Crystal & Symmetry & Method & Remark & Result \\
\hline
KMnS2 & Pnma & DFT-HSE06 & - & calculated least direct gap 2.01 eV \\
Mg5N2Te2 & Pbam & r2SCAN+rVV10 & - & calculated least direct gap 2.03 eV \\
RbPbBiTeO6 & Pmn21 & DFT-HSE06 & - & calculated least direct gap 3.36 eV; calculated band gap with spin-orbit coupling 2.47 eV \\
BiFeCl4 & P4/nnc & DFT-HSE06 & - & calculated least direct gap 3.21 eV; calculated band gap with spin-orbit coupling 2.96 eV \\
InGa2Sb3 & Cmc21 & r2SCANh & - & calculated least direct gap 0.74 eV; calculated band gap with spin-orbit coupling 0.50 eV; density 5.62 g/cm³; energy above competing phases 17 meV/atom \\
LaBiW2O9 & P21/c & DFT-HSE06 & - & calculated least direct gap 3.48 eV; calculated band gap with spin-orbit coupling 3.10 eV \\
Na2LiTl3Cu2In2S10 & C2 & DFT-HSE06 & - & calculated least direct gap 1.09 eV; calculated band gap with spin-orbit coupling 1.10 eV \\
Bi7SnSi5O20(AsO4) & P1 & DFT-HSE06 & - & calculated least direct gap 3.68 eV; calculated band gap with spin-orbit coupling 3.28 eV; density 6.39 g/cm³; energy above competing phases 34 meV/atom \\
Ba2Ca3B2C3N4 & Fmmm & DFT-HSE06 & - & calculated least direct gap 1.57 eV; calculated band gap with spin-orbit coupling 1.24 eV \\
LaSiCN & Cmce & DFT-HSE06 & - & calculated least direct gap 1.50 eV; density 5.74 g/cm³ \\
BaNiO2 & P3121 & r2SCAN+U & - & calculated least direct gap 1.95 eV \\
CuBe2AlO4 & P-3m1 & r2SCAN+U & - & calculated least direct gap 3.36 eV \\
Rb2SiO3 & Cmce & DFT-HSE06 & - & calculated least direct gap 5.47 eV \\
RbDySe2 & R-3m & DFT-HSE06 & 4f levels left out & calculated least direct gap 3.55 eV; calculated band gap with spin-orbit coupling 2.54 eV \\
GdSn2V8SbO28 & P-1 & DFT-HSE06 & - & calculated least direct gap 3.95 eV \\
Sr3SnSe2S2 & Cm & r2SCAN+rVV10 & - & calculated least direct gap 1.14 eV \\